Simulation summary

Calculations on a single adsorbed manganese atom on (111)-oriented gold strained 1.5% in biaxial tension with GGA-PBEsol (remark: not checked against measurements) yield a hopping diffusion barrier in the easiest direction of 0.071 eV and a barrier for exchange with a surface atom of 0.598 eV. With rev-vdW-DF2, we obtain for a single Sn adatom on bare TiN(111), ending in Ti (remark: the same calculation in r2SCAN+rVV10 missed its lab check on barriers; the program warned about an electronic state) a hopping diffusion barrier in the easiest direction of 0.122 eV. Calculations on an isolated W adatom on Ru(0001) with 25% Ag in the top layer with GGA-PBEsol (remark: not checked against measurements; the added element's arrangement is assumed) yield a hopping diffusion barrier in the easiest direction of 2.455 eV and a barrier for exchange with a surface atom of 2.431 eV. With GGA-PBEsol, we obtain for a single Zn adatom on bare AlN(10-10) (remark: the same calculation in r2SCAN+rVV10 missed its lab check on barriers) a hopping diffusion barrier in the easiest direction of 0.375 eV and a hopping diffusion barrier in the second easiest direction of 0.785 eV. With HSE06//r2SCAN+rVV10, we obtain for a single Ag adatom on bare Si(100), with buckled dimers (p(2×2)) (remark: the same calculation in r2SCAN+rVV10 missed its lab check on barriers) a hopping diffusion barrier in the easiest direction of 0.332 eV and a hopping diffusion barrier in the second easiest direction of 0.626 eV. Calculations on one adsorbed V atom on an Cu(100) substrate with r2SCAN+rVV10 (remark: this method missed its lab check on barriers) yield a hopping diffusion barrier in the easiest direction of 0.429 eV and a barrier for exchange with a surface atom of 0.958 eV. With GGA-PBEsol, we obtain for one adsorbed B atom on an Os(0001) substrate (remark: the same calculation in r2SCAN+rVV10 missed its lab check on barriers) a hopping diffusion barrier in the easiest direction of 0.620 eV. Calculations on Ir adatom on monolayer WS2, biaxial tensile strain ε = 3%, single-adatom limit with GGA-PBEsol (remark: the same calculation in r2SCAN+rVV10 missed its lab check on barriers) yield a hopping diffusion barrier in the easiest direction of 1.538 eV. Calculations on a single adsorbed gold atom on (111)-oriented aluminum strained 3% in biaxial tension with GGA-PBEsol (remark: not checked against measurements) yield a hopping diffusion barrier in the easiest direction of 0.063 eV and a barrier for exchange with a surface atom of 0.331 eV. With RPBE, we obtain for an Ir self-adatom on Ir(111) in the presence of 0.25 ML C (remark: not checked against measurements; the added element's arrangement is assumed) a hopping diffusion barrier in the easiest direction of 1.584 eV. Calculations on one adsorbed Os atom on an Ag(111) substrate with r2SCAN+rVV10 (remark: this method missed its lab check on barriers) yield a hopping diffusion barrier in the easiest direction of 0.055 eV. Calculations on one adsorbed S atom on an Ta(110) substrate with RPBE (remark: the same calculation in r2SCAN+rVV10 missed its lab check on barriers) yield a hopping diffusion barrier in the easiest direction of 0.630 eV. Calculations on a single adsorbed tungsten atom on (0001)-oriented titanium strained 3% in biaxial tension with r2SCAN+rVV10 (remark: not checked against measurements; functionals disagree on its spin) yield a hopping diffusion barrier in the easiest direction of 0.128 eV and a barrier for exchange with a surface atom of 0.496 eV. With r2SCAN+rVV10, we obtain for Mn/Rh(111) (single adatom, 1.5% biaxial compression) (remark: not checked against measurements; the slab's magnetism may be an artefact) a hopping diffusion barrier in the easiest direction of 0.105 eV.